{"compound": "L12 NbRu3", "space_group": "Pm-3m", "system": "Cd substituting for Ru, 1 in 24", "method": "r²SCAN", "remark": "doubtful", "ΔE_sub [eV]": 0.7}